We ran HSE06 + Boltzmann transport with a constant mean free path on SrIrIn2 (Cmcm) (r2SCAN structure, axes a < c < b) (remark: the same calculation in r2SCAN missed its lab check; the mean Hall coefficient's sign depends on the scattering that is assumed; so anisotropic that a polycrystal's value can lie far from the mean) and found that its ordinary weak-field Hall coefficient at 295 K (negative if electron-like) (field along a) is -7.85 ×10⁻¹⁰ m³/C, its ordinary weak-field Hall coefficient at 295 K (negative if electron-like) (field along b) is 1.18 ×10⁻¹⁰ m³/C, its ordinary weak-field Hall coefficient at 295 K (negative if electron-like) (field along c) is 1.75 ×10⁻¹⁰ m³/C and its ordinary weak-field Hall coefficient at 295 K (negative if electron-like) (averaged over directions) is -1.64 ×10⁻¹⁰ m³/C.

When boron replacing one silicon atom 4.5 Å beneath the tetragonal MoSi2(110) surface terminated by molybdenum and silicon is calculated with BEEF-vdW on rescaled rev-vdW-DF2 geometries (remark: the same calculation in rev-vdW-DF2 missed its lab check on pure metals), the substitution energy (B taken from gaseous BH3 minus 3/2 H2, Si returned to solid Si) is 0.80 eV.

When an O atom (neighbours Ga at 1.84 Å (which has 4 O), Ga at 2.10 Å (4 O), In at 2.10 Å (5 O); 2.43 Å from the defect) at an O vacancy (charge +1; the missing O was bonded to 2 In and 1 Ga; nearest metals Ga at 2.0 Å, In at 2.3 Å, In at 2.6 Å, Zn at 2.8 Å and In at 3.1 Å) in amorphous InGaZnO4 (cooled at 270 K/ps) is calculated with r2SCAN (remark: not checked against measurements; a learned potential made the glass; this form is never the stable one in HSE06), the isotropic ¹⁷O hyperfine coupling is -74.4 MHz, the principal ¹⁷O hyperfine value (smallest in size) is -67.3 MHz, the principal ¹⁷O hyperfine value (middle in size) is -67.6 MHz and the principal ¹⁷O hyperfine value (largest in size) is -88.3 MHz.

When an O atom (in C4H12HfO4; bonded to C and Hf; one of 3 alike) of reacted Hf(OMe)4 (split into C3H9HfO3 (on O) and CH3O (on Si)) on amorphous SiO2 with 4.1 F per nm² (coverage 0.69 per nm²) is calculated with HSE06 ΔSCF on r2SCAN+rVV10 geometries (remark: not checked against measurements; one small patch, and a learned potential made the glass; the surface is metastable, as it has a lower form; other products may be lower), the core-level O 1s binding-energy shift (relative to O bonded to C and Hf in gaseous Hf(OMe)4) is -0.02 eV.

We ran HSE06 on a pair made of As incorporated on the Si sublattice and O incorporated on the C sublattice (AsSi–OC) in 4H-SiC (4H polytype, charge +2, spin 1/2, on the hexagonal site of C and the quasi-cubic site of Si, about Cs symmetry, nucleus: C with 3 Si at 1.89 to 1.91 Å and 1 As at 1.90 Å, 1.9 Å from the atom with the most spin, mean of 2 alike) and found that its principal ¹³C hyperfine value (smallest in size) is 0.92 MHz, its principal ¹³C hyperfine value (middle in size) is 1.50 MHz, its principal ¹³C hyperfine value (largest in size) is 24.9 MHz and its core-polarization part of the isotropic ¹³C hyperfine coupling is -7.41 MHz.

When thermal ALD of Ru on Ru(10-15) from RuCp2, then O2, then H2 (doses: 10 Pa for 2 s then 100 Pa for 10 s then 100 Pa for 10 s, with 5 s purges) is calculated with a mean-field microkinetic model on RPBE//rev-vdW-DF2 (worse than guessing on published processes) (remark: this model missed its lab check; every site acts as a step edge in the model; the precursor already loosens a ligand as it lands; the model has no sink for the precursor's carbon, so any that stays limits growth; etching; that may be false, as this functional puts deposition too far uphill; the outcome rests on a by-product's vapour pressure, which is very unsure; etching may be this functional's error), the net Ru growth per cycle (400 °C) is -22000 atoms/nm².

When a Ga atom (bonded to 5 O; to 4 O without the defect; 3.51 Å from the defect) at an O vacancy holding one H (charge -1; as H on metal; the missing O was bonded to 2 In and 2 Ga; nearest metals Ga at 1.9 Å, Ga at 2.4 Å, In at 2.5 Å, In at 2.6 Å and In at 2.7 Å) in amorphous In-Ga oxide (In:Ga = 1:2) is calculated with HSE06 on r2SCAN geometries (remark: such values missed their lab check; a learned potential made the glass; metals trap two of the electrons, and in HSE06 such forms are almost never as stable as charge +1), the quadrupole coupling C_Q of ⁷¹Ga is -17.1 MHz.

When the gas-phase dissociation Zn(allyl)Me → Zn(allyl) + CH3 is calculated with B2GP-PLYP-D3(BJ)//ωB97X-D3(BJ) (remark: not checked against measurements), the bond dissociation energy at 0 K is 2.95 eV.

When the aqueous cleavage of the Si-O bond of Si(OSiH3)2F-OSiH3 (a cluster model of SiO2) by H3PO4 (3 further explicit waters, etchant at 1 mol/L, an alternative to the lowest path found, associative path) is calculated with ωB97M-V/C-PCM//B3LYP-D4 (remark: this method missed its lab check), the Gibbs energy barrier at 25 °C (largest rise from the reactants or any minimum reached first) is 74.2 kJ/mol.

We ran r2SCAN+rVV10 on Pd incorporated on the W sublattice (PdW) in 2H-WSe2 (remark: the spin is unsure) and found that its unpaired electrons (charge -1) is 1 and its local moment on the Pd atom (charge -1, in its PAW sphere) is 0.04 μB.

We ran LAK + Landauer transport on the (-6 6 5)//(1 -1 -3) asymmetric tilt boundary between CsCl-type NiAl grains misoriented by 34.3° about [110] (remark: the same calculation in r2SCAN missed its lab check on pure metals' clean boundaries; a lower structure may exist) and found that its specific resistance is 0.916 fΩ m², its mean electron reflection probability (incident from the (-6 6 5) grain) is 50.2 %, its mean electron reflection probability (incident from the (1 -1 -3) grain) is 47.5 % and its Landauer conductance per area is 0.5335 ×10¹⁵ S/m².

When the reaction [C5H7O2]* + Hf(NO3)4 → NO3* + [C5H7O2]Hf(NO3)3 at a full inhibitor layer of acetylacetone (enol) (bound by Hacac + NH2* → C5H7O2* + NH3; 3.4 per nm²), less one molecule per cell, on a-Si3N4 surface bearing 4.3 NH2 groups and 4.3 NH groups per nm² (A = 1.16 nm², P = 10 Pa) is calculated with transition-state theory on rev-vdW-DF2//r2SCAN+rVV10 (remark: not checked against measurements; from a constrained structure, not a true saddle; its edge-sharing tetrahedra may be unusually reactive; one patch of a glass that a learned potential made; the separated products may be too high; the slab has a lower form; with estimated vibrations), the log10 of the net rate per site in s⁻¹, ignoring competing reactions (150 °C) is -21.1, the log10 of the net rate per site in s⁻¹, ignoring competing reactions (250 °C) is -17.2 and the log10 of the net rate per site in s⁻¹, ignoring competing reactions (350 °C) is -15.1.